crystal & case & method & remark & O K-edge XAS onset shift vs. the same atom in the defect-free structure [eV] & shift of the intensity-weighted mean energy of the O K-edge absorption vs. the same atom with the defect absent [eV] \\
\hline
amorphous InGaZnO₄ with a low mass density of 4.75 g cm⁻³ & O atom (neighbours Zn at 1.89 Å (which has 3 O), Ga at 1.92 Å (4 O), Ga at 2.13 Å (5 O), In at 2.22 Å (5 O); 1.81 Å from the defect) at an O vacancy (charge +2; the missing O was bonded to 1 In, 1 Ga and 2 Zn; nearest metals Zn at 2.0 Å, Ga at 2.1 Å, Zn at 2.1 Å, In at 2.9 Å and Zn at 3.1 Å) & LAK with a full core hole on r2SCAN geometries & such values missed their lab check; a learned potential made the glass & 0.72 & 0.24 \\